baddeleyite-type HfO2, niobium–strontium defect pair (NbHf–SrHf), charge 0, spin 1/2, about C1 symmetry, nucleus: Hf with 7 O at 1.97 to 2.41 Å, 2.09 Å from the atom with the most spin; DD-PBE0 on HSE06 geometries (remark: this charge is never the stable one; the isotropic part lacks core polarization); ¹⁷⁷Hf isotropic hyperfine parameter a_iso -23.3 MHz; ¹⁷⁷Hf anisotropic hyperfine parameter b (A∥ = a + 2b) -0.98 MHz